Computed values

gaseous [TaEt5]2 by PBE0-D3(BJ) => permanent electric dipole moment 0.06 D, ε_HOMO -6.35 eV, calculated HOMO/LUMO gap, ΔEH-L 5.19 eV, zero-point correction 1685.3 kJ/mol, standard entropy S° at 298 K 993 J/(mol K), ω of the strongest IR band (harmonic) 3030 cm⁻¹
gaseous P(SH)2, name: bis(sulfanyl)phosphorus by ωB97M-V without VV10//ωB97X-D3(BJ) => net dipole moment 0.93 D
gaseous HfF4(NH2Me) by PBE0-D3(BJ) => permanent electric dipole moment 5.68 D, ε_HOMO -9.52 eV, calculated HOMO/LUMO gap, ΔEH-L 8.76 eV, zero-point correction 198.6 kJ/mol, standard entropy S° at 298 K 425 J/(mol K), ω of the strongest IR band (harmonic) 619 cm⁻¹
gaseous IrCp(CO)(SMe2) by PBE0-D3(BJ) => permanent electric dipole moment 2.87 D, ε_HOMO -5.08 eV, calculated HOMO/LUMO gap, ΔEH-L 4.74 eV, zero-point correction 448.8 kJ/mol, standard entropy S° at 298 K 467 J/(mol K), ω of the strongest IR band (harmonic) 2026 cm⁻¹